First-principles data

the reaction SiBrI2* → SiI2* + Br* on Si-terminated C49-TiSi2(021) (axes a < c < b)
functional: harmonic transition-state theory on rev-vdW-DF2
remark: this method missed its lab check on barriers; the surface itself rearranges; an adsorbate has partly split
log10 of the forward rate constant in s⁻¹ (200 °C): 9.0
log10 of the forward rate constant in s⁻¹ (300 °C): 9.7
log10 of the forward rate constant in s⁻¹ (400 °C): 10.2

aluminum nitride AlN, Tc-for-Al substitution (Tc_{Al}), total magnetic moment 2 μB for q = +2 and 1 μB for q = +1
functional: DFT (r2SCAN)
remark: such barriers missed their lab check, and real ones can be far lower
classical capture barrier from the configuration-coordinate curves (hole capture at charge +1): 0.30 eV
Marcus capture barrier (hole capture at charge +1): 0.27 eV

normally bonded Si-Si pair close to the interface in SiO2-on-Si(001) model 2, 1.9 Å into the Si from interface 1, total charge 0, reaction: Si-Si + HF → Si-F + H-Si
functional: r2SCAN+rVV10
remark: one path at one site in one model; an end point may not be fully relaxed; not checked against measurements
energy of the transition state relative to the neutral site alone and HF in the gas: 1.24 eV
energy of the final state relative to the neutral site alone and HF in the gas: -1.11 eV

amorphous ternary oxide containing indium and zinc in a mole ratio of 1 to 2, O atom (bonded to 1 In and 3 Zn; 3.23 Å from the defect) at an O vacancy with one H 2.6 Å away (charge -1; as H on metal; the missing O was bonded to 2 In and 1 Zn; the metals nearest to the vacant site are Zn at 1.7 Å, In at 1.7 Å, In at 1.9 Å, In at 3.2 Å and Zn at 3.7 Å)
functional: HSE06 on r2SCAN geometries
remark: such values missed their lab check; a learned potential made the glass; metals trap two of the electrons, and in HSE06 such forms are almost never as stable as charge +1
quadrupole coupling C_Q of ¹⁷O: 2.49 MHz